First-principles data

hexagonal Zr₆CuTe₂ [P-62m, No. 189]; SG4; average DOS within approximately ±0.2 eV of the Fermi level 0.559 states/eV per atom
Co3Ag2Cu [C2/m]; EAM (force field); softest optical mode frequency at q = 0 (negative if unstable) 84.81 1/cm
W4Ir2PtAg [Pmm2], +1% biaxial strain in the (001) plane, other dimensions held; r2SCAN meta-GGA; mean NN distance 2.777 Å; minimum first-shell distance around Ir 2.762 Å; longest center-to-vertex distance in the Ir coordination polyhedron 2.864 Å
tetragonal NaCuHgSiS₄ [I-4, No. 82]; DFT (PBEsol); hole effective mass (harmonic mean over directions) 1.486 m_e